Ni→Al substitution (Ni in place of Al) at the Σ3 (112)[1-10] symmetric tilt GB in CsCl-structure RhAl, one solute atom per 0.87 nm² by r2SCAN (remark: not checked against measurements) => solute binding energy at the most stable site relative to a substitutional site in bulk RhAl, negative if bound -0.25 eV